At the HSE06 hybrid DFT level, a Si dangling bond (backed by three Si, a centre of the Pb family) near the interface of SiO2 on Si(110) (1.0 Å into the Si from interface 1) (remark: one site in one model; this method failed its lab check) shows a charge transition level above the Si VBM for 0 → -1, at the fixed geometry of the initial charge state of 1.30 eV, an E(q = -1, geometry of q = 0) − E(q = -1, relaxed geometry) of 0.37 eV, a charge transition level above the Si VBM for -1 → 0, at the fixed geometry of the initial charge state of 0.48 eV, an E(q = 0, geometry of q = -1) − E(q = 0, relaxed geometry) of 0.44 eV and a configuration-coordinate difference ΔQ between the 0 and -1 charge states of 2.9 amu^½ Å.

According to HSE06 hybrid DFT, dangling bond on a silicon atom with two Si and one O nearest neighbors, in the vicinity of the interface of the Si(001)/SiO2/HfO2 stack (depth 0.6 Å in the Si, upper (001) face against SiO2, interface 1) (remark: one site in one model; one charge is only metastable; this method failed its lab check) has a charge transition level above the Si VBM for -1 → 0, at the fixed geometry of the initial charge state of 0.91 eV, an E(q = 0, geometry of q = -1) − E(q = 0, relaxed geometry) of 0.44 eV and a configuration-coordinate difference ΔQ between the 0 and -1 charge states of 2.6 amu^½ Å.